Simulation summary

compound	symmetry	case	theory	remark	bulk modulus B0 [GPa]
Mg2PtGaO6	R3	-	SevenNet-l3i5 (machine-learned potential)	-	156
V11Ni	Immm	-	DFT (r2SCAN)	-	198
Fe2Ni5Zn	I4/mmm	-	MACE-MPA-0 (machine-learned potential)	-	170
ScV2Ga4	I4/mmm	-	DFT (r2SCAN)	-	132
Sb6TeO12	R-3	-	DFT (r2SCAN)	-	22
Hf2TiWC4	C2/m	-	SevenNet-0 (machine-learned potential)	-	257
Nb5WCr4	P4/mmm	-	DFT (r2SCAN)	-	219
Ni8CuAu3	P-6m2	-	EAM (force field)	-	135
V5CrFe4	P4/mmm	-	DFT (PBEsol)	doubtful	242
LiMgIr8Zn2Ga4	I4/mmm	-	MACE-MPA-0 (machine-learned potential)	-	208
W6AgSe8	R-3	-	DFT (r2SCAN)	-	53
NiCo2TiO6	R3	-	PET-OMat-S (machine-learned potential)	-	186
TaMoCr2C2	Pm	-	SevenNet-l3i5 (machine-learned potential)	-	260
Ta8Ni	I4/mmm	-	MACE-MPA-0 (machine-learned potential)	-	204
ZrCu4Cd	F-43m	lattice fixed to that of ZrCu4Zn	PET-OMat-S (machine-learned potential)	-	155
Ba2TlVO6	R-3	lattice fixed to that of Ba2TlNbO6	hybrid DFT (HSE06)	doubtful	102